DFT results

* SnSi9 (P21): the study of doping limits (r2SCAN, against HSE06's band edges) p-type pinning level E_pin − E_VBM -1.43 eV, n-type doping limit below the CBM -0.99 eV
* AgZn6AlTe2S6 (Fmm2): the study of doping limits (r2SCAN, against HSE06's band edges) p-type pinning level E_pin − E_VBM 1.01 eV, n-type doping limit below the CBM 0.98 eV, lower of the two doping limits, each measured into the gap from its band edge 0.98 eV
* LiAu2TaO4 (C2/c): the study of doping limits (r2SCAN, against HSE06's band edges) p-type pinning level E_pin − E_VBM -1.20 eV, n-type doping limit below the CBM 1.72 eV
* ordered In0.9Al0.1Sb0.2As0.8 (P-4): the study of doping limits (r2SCAN+rVV10, against HSE06's band edges) p-type pinning level E_pin − E_VBM -0.43 eV, n-type doping limit below the CBM -0.94 eV
* CuGa3TeS4 (P1): the study of doping limits (r2SCAN, against HSE06's band edges) p-type pinning level E_pin − E_VBM 0.55 eV, n-type doping limit below the CBM 0.87 eV, lower of the two doping limits, each measured into the gap from its band edge 0.55 eV
* Cd2ZnS3 (Cmc21): the study of doping limits (r2SCAN+rVV10, against HSE06's band edges) p-type pinning level E_pin − E_VBM -0.20 eV, n-type doping limit below the CBM -0.48 eV, larger of the n-type and p-type doping limits -0.20 eV
* NaLiMgSiTe4 (Pc): the study of doping limits (r2SCAN+rVV10, against HSE06's band edges) p-type pinning level E_pin − E_VBM 0.75 eV
* Cd2PI (I-42d): the study of doping limits (r2SCAN, against HSE06's band edges) p-type pinning level E_pin − E_VBM 0.73 eV, n-type doping limit below the CBM 0.02 eV, lower of the two doping limits, each measured into the gap from its band edge 0.02 eV
* enargite-type copper selenophosphate: the study of doping limits (r2SCAN, against HSE06's band edges) p-type pinning level E_pin − E_VBM -1.00 eV, n-type doping limit below the CBM 0.59 eV
* BaThP2 (R-3m): the study of doping limits (r2SCAN, against HSE06's band edges) p-type pinning level E_pin − E_VBM 0.39 eV, n-type doping limit below the CBM -0.89 eV
* Cd2TeI2 (I-4m2): the study of doping limits (r2SCAN+rVV10, against HSE06's band edges) p-type pinning level E_pin − E_VBM 0.54 eV, n-type doping limit below the CBM 0.06 eV, lower of the two doping limits, each measured into the gap from its band edge 0.06 eV
* zinc hexafluorogermanate (R-3): the study of doping limits (r2SCAN, against HSE06's band edges) p-type pinning level E_pin − E_VBM 0.49 eV, n-type doping limit below the CBM 0.35 eV
* silicon disulfide (P42/nmc): the study of doping limits (r2SCAN+rVV10, against HSE06's band edges) p-type pinning level E_pin − E_VBM -1.10 eV, n-type doping limit below the CBM -0.75 eV
* RbScTe2 (R-3m): the study of doping limits (r2SCAN+rVV10, against HSE06's band edges) p-type pinning level E_pin − E_VBM -0.83 eV, n-type doping limit below the CBM -0.63 eV
* Tb2Te2S (R-3m): the study of doping limits (r2SCAN+rVV10, against HSE06's band edges) p-type pinning level E_pin − E_VBM 0.44 eV, n-type doping limit below the CBM -0.86 eV
* CaSnSe2 (I41/amd): the study of doping limits (r2SCAN+rVV10, against HSE06's band edges) p-type pinning level E_pin − E_VBM -0.97 eV, n-type doping limit below the CBM 0.69 eV
* diantimony trioxide (Pnma): the study of doping limits (r2SCAN+rVV10, against HSE06's band edges) p-type pinning level E_pin − E_VBM 1.33 eV, n-type doping limit below the CBM 0.95 eV
* chalcopyrite ZnSiSb2: the study of doping limits (r2SCAN, against HSE06's band edges) p-type pinning level E_pin − E_VBM -0.27 eV, n-type doping limit below the CBM 0.59 eV
* Sr6Ca3Sn7Se16 (Pm-3n): the study of doping limits (r2SCAN+rVV10, against HSE06's band edges) p-type pinning level E_pin − E_VBM -0.81 eV, n-type doping limit below the CBM 0.40 eV
* ordered InSb0.5As0.5 (P212121): the study of doping limits (r2SCAN+rVV10, against HSE06's band edges) p-type pinning level E_pin − E_VBM -0.49 eV, n-type doping limit below the CBM -0.91 eV
* Cd3WN4 (I-42m): the study of doping limits (r2SCAN, against HSE06's band edges) p-type pinning level E_pin − E_VBM 1.00 eV, n-type doping limit below the CBM -0.61 eV, larger of the n-type and p-type doping limits 1.00 eV
* Zr2N2Se (P-3m1): the study of doping limits (r2SCAN, against HSE06's band edges) p-type pinning level E_pin − E_VBM 0.00 eV, n-type doping limit below the CBM -1.37 eV
* Hg2SiSe4 (I-4): the study of doping limits (r2SCAN, against HSE06's band edges) p-type pinning level E_pin − E_VBM 0.43 eV, n-type doping limit below the CBM -0.01 eV, larger of the n-type and p-type doping limits 0.43 eV
* ordered Ba0.5Sr0.5TiO3 (R3m): the study of doping limits (r2SCAN, against HSE06's band edges) p-type pinning level E_pin − E_VBM 1.05 eV, n-type doping limit below the CBM -0.86 eV